Computed values

DD-r²SCAN predicts that the complex formed by a La-on-Hf substitution and a missing O atom in monoclinic hafnium(IV) oxide [P21/c] (on the O site with 3 Hf neighbours at a mean 2.08 Å, net spin 0 μB at charge -1 and 1 μB at charge -2) (remark: the host also self-traps holes; such values missed their lab check) has a spectral width of the emission at T = 0 K (h⁺ capture, initial q = -2) of 0.49 eV. r²SCAN predicts that Pd on Si's site in β-Si3N4 [P63/m] (net spin 2 μB at charge 0 and 3 μB at charge -1) (remark: the spin is unsure; a lower electronic state was found; such values missed their lab check) has a PL band width W(0 K) for electron capture by the 0 state of 0.49 eV.